{"compound": "(101) face of alpha-cristobalite SiO₂ carrying 4.9 hydroxyls per square nanometre as single silanols", "system": "C atom (in C8H13HfO; bonded to 3 H and O) of the adsorbed product of the step O-H* + Hf(MeCp)2Me(OMe) → O-Hf(MeCp)Me(OMe)* + MeCpH, surface coverage 0.61 nm⁻²", "method": "r2SCAN+rVV10", "remark": "the product may have lower forms", "C–H bond length [Å]": 1.09, "C–O bond length [Å]": 1.41, "height relative to the topmost heavy atom of the surface before adsorption [Å]": 1.7}